First-principles data

Crystal	System	Method	Remark	Change in standard Gibbs free energy at 25 °C [kJ/mol]
the aqueous conversion of [La(C10H12N2O8)(H2O)3]⁻ (roughly capped square antiprismatic, singlet, ligand bound by 2 amine N and 4 carboxyl O) to [La(C10H12N2O8)]⁻ (octahedral, singlet, ligand bound by 2 amine N and 4 carboxyl O)	balanced by liquid water; ligand, in any protonation state: ethylenediaminetetraacetate	r2SCAN-D4/SMD//B3LYP-D4 with no outer waters	not checked against measurements	-5.8
aqueous conversion of [Ba(NO3)(H2O)8]⁺ (capped square antiprismatic, singlet, ligand bound by 1 O) to [Ba(NO3)(H2O)7]⁺ (capped square antiprismatic, singlet, ligand bound by 2 O)	balanced by liquid water; ligand, in any protonation state: nitrate	ωB97M-V/SMD//B3LYP-D4 with no outer waters	not checked against measurements	-14.0
aqueous conversion of [Cd(C2H7NO)2(H2O)2]²⁺ (distorted octahedral, singlet, ligand bound by 2 alcohol OH and 2 amine N, protonated at coordinated alcohol O ×2) to [Cd(C2H7NO)2(H2O)]²⁺ (square pyramidal, singlet, ligand bound by 2 alcohol OH and 2 amine N, protonated at coordinated alcohol O ×2)	balanced by liquid water; ligand, in any protonation state: ethanolamine	PBE0-D3(BJ)/SMD//B3LYP-D4 with no outer waters	not checked against measurements	3.5
aqueous conversion of [Hg(C3H4N2)2(H2O)2]²⁺ (roughly seesaw, singlet, ligand bound by 2 ring N, protonated at ring N ×2) to [Hg(C3H4N2)2]²⁺ (linear, singlet, ligand bound by 2 ring N, protonated at ring N ×2)	balanced by liquid water; ligand, in any protonation state: imidazole	r2SCAN-D4/SMD//B3LYP-D4 with no outer waters	not checked against measurements	1.2